DFT results

Formula	Symmetry	Case	Theory	Average volume per atom [Å³/atom]
V-Pt-Al compound VPtAl	P6_3/mmc	↑↓↑↓ spin stacking of (0001) planes	optPBE-vdW	14.9
PtPdGeSi	Pm	-1% uniaxial strain along [001]	SevenNet-l3i5 (machine-learned potential)	16.1